Measurements on ZrO2 (phase not stated) find an electron affinity of 2.4 eV.
Task: estimate the PBEsol result for the (100) surface of ZrO2 [P42/nmc] (9.0 Å film).
Answer: E_vac − E_CBM 2.1 eV

When SnO2 (P42/mnm) is measured, the electron affinity is 4.45 eV.
Q: What does revPBE give for rutile SnO2 (0 0 1) (8.0 Å thick film)?
A: The E_vac − E_CBM is 5.5 eV.

Task: estimate the PBEsol result for the (100) surface of Sr2HfTiO6 [I4/m] (11.2 Å film).
Answer: E_vac − E_CBM 3.2 eV

Task: estimate the PBEsol result for ordered Ba0.5Ca0.5F2 (11-20) [R-3m] (6.2 Å thick film).
Answer: E_vac − E_CBM 0.9 eV